Q: What does MACE-MPA-0 (machine-learned potential) give for CdMn2ZnTe4 in Pm?
A: The volume is 33.1 Å³/atom.